* Ag2HgS2Se2Si (space group C2): DFT-HSE06 calculated band gap 1.28 eV
* AgTe2Zn (space group I-42d): DFT-HSE06 calculated band gap 0.00 eV
* AlNaSe2 (space group I-42d): evGW@r²SCAN calculated band gap 4.79 eV
* CuPd2Ta (space group Fmmm): DFT-PBEsol (remark: doubtful: it relaxed to a cell whose proportions differ from the given one's by over 8%) calculated band gap 0.00 eV
* Sr3Au2Sn3Pb (space group P1), P1 order with 50% unlike pairs: DFT-HSE06 calculated band gap 0.00 eV
* IrRhSi2 (space group P2_1/m), (010) biaxial strain, ε∥ = +1%, ε⊥ = 0: AM05 calculated band gap 0.00 eV
* CaF6RbRh (space group F-43m): DFT-HSE06 calculated band gap 4.70 eV
* NiPtW2 (space group I4/mmm): DFT-PBEsol calculated band gap 0.00 eV